Computed values

| compound | symmetry | case | functional | average surface energy of the two slab faces [J/m^2] | average of the principal surface stresses (mean of both faces, tension positive) [N/m] |
|---|---|---|---|---|---|
| LaPd₆Ga₄ (101̄0) surface | #187 | top layer 2 Pd, then Ga, Ga, 2 Pd and Pd and, on the other side, top layer La, then Pd | DFT-r2SCAN | 1.43 | 1.0 |
| Fe₃Ni (101̄1) surface | #166 | top layer FeNi, then 2 Fe and, on the other side, top layer 2 Fe, then FeNi | DFT-r2SCAN | 2.57 | 1.9 |